We ran TASK on NaNbO₃ (sodium niobate) (P4mm) ([001], [110] shear strain component = +5.4%) (remark: doubtful) and found that its directional harmonic mean hole mass ⟨1/m_h*⟩⁻¹ is 1.489 m₀.

When Cs₂Cu₂HfSe₄ (C222) is calculated with PBEsol (remark: doubtful), the directional harmonic mean hole mass ⟨1/m_h*⟩⁻¹ is 1.552 m₀.

We ran TASK on Sr2Ca2Sb2Se (I4/mmm) (on the lattice of Ba2Ca2Sb2Se) and found that its directional harmonic mean hole mass ⟨1/m_h*⟩⁻¹ is 0.565 m₀.

When In2Al2As3Sb (Fmm2) is calculated with PBEsol, the directional harmonic mean hole mass ⟨1/m_h*⟩⁻¹ is 0.090 m₀.